formula & case & method & remark & result \\
\hline
clean Si0.25Ge0.75(001)-2×1 & band of the rock of SiH3 bonded to Si (2 modes per cell) at the reacting site after the step Si2H6(g) → Si2H5* + H* (at the two atoms of one dimer (bare Si and bare Si)), in-plane cell area of 2.5 nm² & r2SCAN+rVV10 & not checked against measurements; this method's intensities are noisy on Si and Ge, and weak ones by twofold or more; the product may have lower forms & IIR per cell (E ⊥ surface) 3.6 km/mol \\
oxygen vacancy near the a-Al2O3/a-InGaZn4O7 interface & 0.1 Å deep in the a-Al2O3 layer measured from interface 1, bonded to 2 Al and 2 Zn & HSE06 & one site in one model; this method missed its lab check & one third of the trace of the 67Zn hyperfine tensor A, atom with the most spin, charge state +1 381.3 MHz \\